First-principles data

Q: What does r2SCAN+rVV10 give for rhombohedral perovskite mercury titanate (space group R3c)?
A: The atomic volume is 11.4 Å3/atom.

Q: What does r2SCAN+rVV10 give for LiMgCdAlS4 (space group Pc)?
A: The net magnetization is 0.00 μB/atom.

Task: estimate the HSE06 result for Ag2GeTe2S (space group Cmc21).
Answer: calculated bandgap energy 0.68 eV

Q: What does PBEsol give for RbSrLa(PO4)2 (space group P64)?
A: The net magnetization is 0.00 μB/atom.

Task: estimate the r2SCAN result for Cs3Pa3As2P4 (space group P-3m1).
Answer: net magnetization 0.00 μB/atom

Task: estimate the r2SCAN result for the (21-34) surface of Y3InO6 (space group R-3).
Answer: ionisation energy 4.77 eV

Q: What does HSEsol give for zincospiroffite (Zn2Te3O8)?
A: The calculated direct band gap is 4.80 eV, the crystal density is 5.70 g/cm³ and the energy relative to competing phases is -17 meV/atom.

Q: What does r2SCAN+rVV10 give for Pb3HfO8 (space group P2)?
A: The atomic volume is 13.1 Å3/atom.